ScAgF4 [P21/c]; PBEsol (remark: without LO-TO splitting); highest zone-center phonon frequency 557 cm-1